Calculated properties

Q: What does r2SCAN meta-GGA give for TiSi5O12 (C2)?
A: The STH level depth is 1.86 eV and the hole self-trapping energy is 0.67 eV.

Q: What does r2SCAN meta-GGA give for alpha-Sr2V2O7 (P-1)?
A: The STH level depth is 1.69 eV, the hole self-trapping energy is 0.74 eV and the depth of the small hole polaron state localised on oxygen is 1.69 eV.

Task: estimate the r2SCAN+rVV10 result for Rb4P2S6 (No. 14).
Answer: STH level depth 1.23 eV and hole self-trapping energy 0.38 eV

Q: What does r2SCAN meta-GGA give for LiCu4Mg5(SO4)5F5 (No. 2)?
A: The STH level depth is 2.92 eV and the hole self-trapping energy is 1.69 eV.